DFT results

According to DFT-r2SCAN, neutral antisite copper on the silver sublattice in InCuAgAu (P3m1) (36 atoms per supercell) has an average outward relaxation of the first-neighbor shell around the defect of -0.059 Å. According to DFT-r2SCAN, a neutral Sn vacancy in Pt5SnP (P4/mmm) (28-atom cell) has an average outward relaxation of the first-neighbor shell around the defect of -0.049 Å and a largest host-atom relaxation distance of 0.065 Å. At the DFT-r2SCAN level, a neutral zinc monovacancy (site 2 of 3) in ordered Mg$_{0.25}$Zn$_{0.75}$S$_{0.75}$Te$_{0.25}$ (Pm) (32 atoms per supercell) shows an average outward relaxation of the first-neighbor shell around the defect of -0.029 Å and a largest host-atom relaxation distance of 0.334 Å. At the DFT-r2SCAN level, neutral antisite cobalt on the niobium sublattice (next to 1 Co and 7 Mo) in CoMo$_5$Nb$_6$ (C2/m) (24 atoms per supercell) shows an average outward relaxation of the first-neighbor shell around the defect of -0.030 Å and a largest host-atom relaxation distance of 0.046 Å. At the DFT-HSE06 level, a neutral sulfur monovacancy (site 2 of 2) in ordered CdS$_{0.25}$Se$_{0.75}$ (P3m1) (48 atoms per supercell) shows an average outward relaxation of the first-neighbor shell around the defect of -0.302 Å and a largest host-atom relaxation distance of 0.788 Å. At the DFT-r2SCAN level, a neutral germanium monovacancy in Ni$_3$GeSi$_2$ (P2$_1$/m) (24 atoms per supercell) shows an average outward relaxation of the first-neighbor shell around the defect of -0.014 Å and a largest host-atom relaxation distance of 0.229 Å. At the DFT-r2SCAN level, a neutral chlorine monovacancy (site 3 of 3) in AlY$_4$Cl$_5$ (P$\bar{1}$) (30 atoms per supercell) shows an average outward relaxation of the first-neighbor shell around the defect of -0.093 Å and a largest host-atom relaxation distance of 0.139 Å. According to r2SCAN+D3(BJ), neutral antisite selenium on the sulfur sublattice (site 2 of 3) in ordered InTe$_{0.25}$Se$_{0.375}$S$_{0.375}$ (Pm) (32 atoms per supercell) has an average outward relaxation of the first-neighbor shell around the defect of 0.030 Å and a largest host-atom relaxation distance of 0.064 Å. According to DFT-r2SCAN, neutral antisite chromium on the tin sublattice in Fe$_2$CrCSn (P4/mmm) (30 atoms per supercell) (remark: doubtful: the run may have ended in a false, metastable or unconverged electronic or spin state) has an average outward relaxation of the first-neighbor shell around the defect of -0.061 Å and a largest host-atom relaxation distance of 0.081 Å. At the DFT-PBEsol level, neutral antisite gallium on the arsenic sublattice in ordered Ga$_{0.2}$Al$_{0.8}$P$_{0.8}$As$_{0.2}$ (R3m) (70 atoms per supercell) shows an average outward relaxation of the first-neighbor shell around the defect of 0.015 Å and a largest host-atom relaxation distance of 0.136 Å. According to DFT-r2SCAN, a neutral zirconium monovacancy in ZrRa$_2$O$_4$ (I4/mmm) (35 atoms per supercell) has an average outward relaxation of the first-neighbor shell around the defect of 0.226 Å and a largest host-atom relaxation distance of 0.406 Å. According to DFT-r2SCAN, neutral antisite manganese on the silicon sublattice in Al$_3$MnZr$_3$Si$_2$ (P$\bar{6}$2m) (27 atoms per supercell) has an average outward relaxation of the first-neighbor shell around the defect of -0.089 Å and a largest host-atom relaxation distance of 0.128 Å. According to DFT-r2SCAN, a neutral Al vacancy (12-fold site) in Nb3CrAl2C2 (P3m1) (32-atom cell) has an average outward relaxation of the first-neighbor shell around the defect of -0.015 Å and a largest host-atom relaxation distance of 0.087 Å. At the DFT-r2SCAN level, a neutral copper monovacancy in CuCs$_5$O$_2$Te (P4/mmm) (36 atoms per supercell) shows an average outward relaxation of the first-neighbor shell around the defect of 0.368 Å and a largest host-atom relaxation distance of 0.368 Å. According to DFT-r2SCAN, neutral antisite titanium on the platinum sublattice in AlCuPtTi (F$\bar{4}$3m) (32 atoms per supercell) has an average outward relaxation of the first-neighbor shell around the defect of 0.024 Å and a largest host-atom relaxation distance of 0.117 Å. At the DFT-r2SCAN level, neutral antisite silver on the strontium sublattice (4-fold site) in Ag$_2$Sr$_3$ (R$\bar{3}$) (30 atoms per supercell) shows an average outward relaxation of the first-neighbor shell around the defect of 0.044 Å and a largest host-atom relaxation distance of 0.263 Å. At the DFT-r2SCAN level, neutral antisite palladium on the lanthanum sublattice in Pd$_2$LaBaSb$_2$ (P$\bar{3}$m1) (24 atoms per supercell) (remark: doubtful: a reported test of magnetic order or of stability may not show what is said of it) shows an average outward relaxation of the first-neighbor shell around the defect of -0.129 Å and a largest host-atom relaxation distance of 0.932 Å. At the DFT-r2SCAN level, a neutral Mg vacancy in MgZn2O3 (P-3m1) (24-atom cell) shows an average outward relaxation of the first-neighbor shell around the defect of 0.149 Å and a largest host-atom relaxation distance of 0.151 Å. At the DFT-r2SCAN level, a neutral magnesium monovacancy in Pd$_5$YMgP$_2$ (P4/mmm) (36 atoms per supercell) shows an average outward relaxation of the first-neighbor shell around the defect of -0.018 Å and a largest host-atom relaxation distance of 0.033 Å. According to DFT-r2SCAN, a neutral rhodium monovacancy in RhRu$_5$ (R32) (24 atoms per supercell) has an average outward relaxation of the first-neighbor shell around the defect of -0.033 Å and a largest host-atom relaxation distance of 0.048 Å. According to DFT-r2SCAN, a neutral tin monovacancy (10-fold site) in Sn$_4$Ti$_6$Zr (R$\bar{3}$m) (33 atoms per supercell) has an average outward relaxation of the first-neighbor shell around the defect of -0.079 Å and a largest host-atom relaxation distance of 0.385 Å. At the DFT-r2SCAN level, a neutral tin monovacancy in SnTi$_3$N (Cmcm) (30 atoms per supercell) shows an average outward relaxation of the first-neighbor shell around the defect of -0.037 Å and a largest host-atom relaxation distance of 0.171 Å. According to DFT-r2SCAN, neutral antisite gallium on the aluminum sublattice in AlGa$_3$NP$_3$ (P3m1) (32 atoms per supercell) has an average outward relaxation of the first-neighbor shell around the defect of 0.000 Å and a largest host-atom relaxation distance of 0.004 Å. According to r2SCAN+D3(BJ), a neutral lithium monovacancy in PdLi$_2$Br$_6$ (P$\bar{3}$1m) (27 atoms per supercell) has an average outward relaxation of the first-neighbor shell around the defect of -0.005 Å and a largest host-atom relaxation distance of 0.025 Å.